Compound; Space group; System; Theory; Result
rhombohedral Sn6GePb9; R3m, rhombohedral; -; PET-MAD-S 1.6 (machine-learned potential); softest optical mode frequency at q = 0 (negative if unstable) 11.80 1/cm
rhombohedral ordered GeS0.5Se0.5; R-3m, rhombohedral; at 2 GPa; PET-OMAD-S (machine-learned potential); softest optical mode frequency at q = 0 (negative if unstable) -66.90 1/cm
orthorhombic Cs3Cl2Br; Immm, orthorhombic; -; WC; softest optical mode frequency at q = 0 (negative if unstable) 41.00 1/cm
monoclinic Y2In3BN6; Cm, monoclinic; -; PET-MAD-S 1.6 (machine-learned potential); softest optical mode frequency at q = 0 (negative if unstable) -598.8 1/cm
hexagonal CuSn; P6_3/mmc, hexagonal; in the AuSn lattice; r2SCAN meta-GGA; softest optical mode frequency at q = 0 (negative if unstable) 45.81 1/cm
3R-tungsten disulfide; R3m, rhombohedral; (0001)-plane biaxial strain: -3%; PBE+D3(BJ); softest optical mode frequency at q = 0 (negative if unstable) 301.0 1/cm
tetragonal Tl2Ge2Cl3Br3; P-4m2, tetragonal; -; PET-OMAD-S (machine-learned potential); softest optical mode frequency at q = 0 (negative if unstable) -103.5 1/cm
SnGeSi6; R3m; at 1 GPa; DFT-LDA; softest optical mode frequency at q = 0 (negative if unstable) 86.10 1/cm
tetragonal LiSrGaP2; I-4m2, tetragonal; uniaxially strained by +1% along [110]; GGA-PBEsol; softest optical mode frequency at q = 0 (negative if unstable) 76.85 1/cm
hexagonal ordered NaMg0.5Hg0.5; P6_3/mmc, hexagonal; -; DFT-LDA; softest optical mode frequency at q = 0 (negative if unstable) 32.63 1/cm
Sb2RuFeO6; R3; -; PET-OMat-S (machine-learned potential); softest optical mode frequency at q = 0 (negative if unstable) 79.68 1/cm
trigonal GaAlPAs; P3m1, trigonal; (0001)-plane biaxial strain: +1%; GGA-PBEsol; softest optical mode frequency at q = 0 (negative if unstable) 54.00 1/cm
orthorhombic CuZnSn4O10; Amm2, orthorhombic; -; MACE-MPA-0 (machine-learned potential); softest optical mode frequency at q = 0 (negative if unstable) -34.46 1/cm
orthorhombic Pb2TiHfO6; Amm2, orthorhombic; -; GGA-PBEsol; "softest optical mode frequency at q = 0 (negative if unstable) -70.72 1/cm; direction-averaged optical dielectric constant 6.700; mean long-wavelength refractive index 2.588"
BiSbSeTe2; -; two-dimensional structure; PET-OMat-S (machine-learned potential); softest optical mode frequency at q = 0 (negative if unstable) 39.23 1/cm
tetragonal Ba2HfZrO6; P4/mmm, tetragonal; at 6 GPa; GGA-PBEsol; "softest optical mode frequency at q = 0 (negative if unstable) 89.33 1/cm; direction-averaged optical dielectric constant 4.838; mean long-wavelength refractive index 2.200; birefringence (n_e − n_o) -0.001"
trigonal Ga2AlPAs2; P3m1, trigonal; (11-20)-plane biaxial strain: -1.5%; r2SCAN meta-GGA; "softest optical mode frequency at q = 0 (negative if unstable) 58.78 1/cm; direction-averaged optical dielectric constant 9.607; mean long-wavelength refractive index 3.099"
hexagonal Y4As2S3; P-6m2, hexagonal; -; r2SCAN meta-GGA; softest optical mode frequency at q = 0 (negative if unstable) -74.81 1/cm
tetragonal ordered Sn0.25Si0.75; P-4m2, tetragonal; in the GeSi3 lattice; PET-OMAD-S (machine-learned potential); softest optical mode frequency at q = 0 (negative if unstable) 21.28 1/cm
CaGa2P2; P63/mmc; +2.4% biaxial strain in the (0001) plane; CHGNet 0.3.0 (machine-learned potential); softest optical mode frequency at q = 0 (negative if unstable) 41.68 1/cm
monoclinic Sc2AlGa3N6; P2/m, monoclinic; -; PET-OMat-S (machine-learned potential); softest optical mode frequency at q = 0 (negative if unstable) 98.00 1/cm
monoclinic Sc2TaNbO8; P2, monoclinic; -; SevenNet-0 (machine-learned potential); softest optical mode frequency at q = 0 (negative if unstable) 107.8 1/cm
tetragonal RuCoSi4; P4/mmm, tetragonal; -; GGA-PBE; softest optical mode frequency at q = 0 (negative if unstable) 133.7 1/cm
rock-salt TiN; Fm-3m; +1% uniaxial strain along [001]; PW91; softest optical mode frequency at q = 0 (negative if unstable) 475.7 1/cm